[r2SCAN] c-titanium disulphide: number of electrons in occupied 3d states per Ti atom = 2.6, number of electrons in occupied 3p states per S atom = 4.5, sulfur 3p band centre (filled states only, Fermi level at zero) = -2.87 eV
[r2SCAN] FeRh5Ga2 [I4/mmm]: number of electrons in occupied 4p states per Ga atom = 2.1, gallium 4p band centre (filled states only, Fermi level at zero) = -4.50 eV
[r2SCAN] Ti2VIn [P4/mmm]: number of electrons in occupied 3d states per Ti atom = 2.9, titanium 3d band centre (filled states only, Fermi level at zero) = -1.39 eV, number of electrons in occupied 3d states per V atom = 3.9, vanadium 3d band centre (filled states only, Fermi level at zero) = -1.36 eV, number of electrons in occupied 5s states per In atom = 1.2, indium 5s band centre (filled states only, Fermi level at zero) = -6.11 eV
[r2SCAN+rVV10] B2 plutonium telluride: number of electrons in occupied 6d states per Pu atom = 2.2, number of electrons in occupied 5f states per Pu atom = 5.6, plutonium 5f band centre (filled states only, Fermi level at zero) = -0.85 eV, number of electrons in occupied 5s states per Te atom = 1.5, tellurium 5s band centre (filled states only, Fermi level at zero) = -11.72 eV, number of electrons in occupied 5p states per Te atom = 4.1